Within PBEsol, the (010) surface of Hf2S3 [C2/m] (15.9 Å film) is found to have an electronic density of states near the Fermi level (within about 0.2 eV) of 0.387 states/eV per atom.
Within r2SCAN, a (001)-oriented perovskite YGaO3 surface [Pnma] (10.5 Å thin film) is found to have an EA of 3.0 eV.
Within r2SCAN, the (11-20) surface of CoPtGe4 [R-3m] (8.1 Å film) is found to have a work function Φ of 4.9 eV.
a (11-20)-oriented Zr2Pd3NiAl2 surface [P3m1] (10.5 Å thin film) was studied in HSE06 (remark: doubtful: it includes the strain energy of another functional's geometry), where its γ_surf equals 1.9 J/m².
Within vdW-DF, a (100)-oriented La4Y4Sc surface [I4/mmm] (10.6 Å thin film) is found to have an electronic density of states near the Fermi level (within about 0.2 eV) of 2.075 states/eV per atom.
La5AsP3Sb [Cm] was studied in PBEsol, where its enthalpy of formation equals -1.5 eV/atom.
Within r2SCAN, a neutral H interstitial in In5P2AsSb2 [Cm] (30-atom cell, from the pure elements) is found to have a ΔEf of 1.4 eV.
A freestanding sheet of NbPtS2Se2 [Pm] (1-layer slab) was studied in PET-OMat-S (machine-learned potential) (remark: doubtful: it includes the strain energy of another functional's geometry), where its enthalpy of formation equals -0.6 eV/atom.
a (11-20)-oriented SrNiGe2 surface [R-3m] (4.0 Å thin film) was studied in BEEF-vdW, where its electronic density of states near the Fermi level (within about 0.2 eV) equals 0.755 states/eV per atom.
Within r2SCAN+SOC, a neutral Pt vacancy (site 2 of 2) in Ba2Pt3 [C2/c] (30-atom cell) is found to have an electronic density of states near the Fermi level (within about 0.4 eV) of 0.368 states/eV per atom.
Within LDA, a (110)-oriented MoCu4 surface [I4/mmm] (3.6 Å thin film) is found to have an electronic density of states near the Fermi level (within about 0.2 eV) of 0.399 states/eV per atom.
a (010)-oriented CaAu2Zn5 surface [Immm] (11.1 Å thin film) was studied in vdW-DF-C09 (remark: doubtful: it includes the strain energy of another functional's geometry), where its γ_surf equals 1.4 J/m².
Within PBEsol+D3(BJ), a (100)-oriented barium zincate surface [Pnma] (9.0 Å thin film) is found to have an ionization energy of 2.5 eV.
Within HSE06, a (100)-oriented In5N2PAs2 surface [Imm2] (7.8 Å thin film) is found to have an ionization energy of 5.5 eV.
Within HSE06+D3, a sheet of SrH2S2 [P-3m1] (1 layer) is found to have a theoretical band gap of 4.9 eV.
Within r2SCAN, a (100)-oriented ScZr2Ni2 surface [P4/mbm] (10.9 Å thin film) is found to have a γ_surf of 1.8 J/m².
A freestanding sheet of Sb4STe5 [Cm] (1-layer slab) was studied in HSEsol (remark: doubtful), where its EA equals 4.2 eV.
a (100)-oriented Mg4ZnSe5 surface [I-4m2] (8.3 Å thin film) was studied in HSE06, where its ionization energy equals 6.8 eV.
Ti9In2Pd16 [Cm] (close dopant pair) was studied in r2SCAN, where its minimum distance between the two indium atoms equals 2.794 Å.
Zr substituting for Hf in Hf2NiAl3 [P63/mmc] (1 in 12) was studied in PBEsol, where its energy of substitution equals -0.2 eV.
a (010)-oriented BaNiGe surface [Pnma] (4.2 Å thin film) was studied in LDA, where its EA equals 2.7 eV.
YCoAl2 [Cmcm] was studied in SOGGA, where its electronic density of states near the Fermi level (within about 0.2 eV) equals 0.779 states/eV per atom.
Within r2SCAN+D3(BJ), the neutral gallium self-interstitial (Ga_i) in Sr3Ga2As4 [C2/c] (36-atom supercell) is found to have a theoretical widest band gap in the vicinity of the Fermi level of 0.723 eV and a theoretical highest occupied to lowest unoccupied eigenvalue gap of 0.000 eV.
Within rev-vdW-DF2, zirconium incorporated on the palladium sublattice (Zr_Pd) in cubic palladium diselenide (substituted fraction x = 1/8) is found to have an electronic density of states near the Fermi level (within about 0.4 eV) of 0.630 states/eV per atom.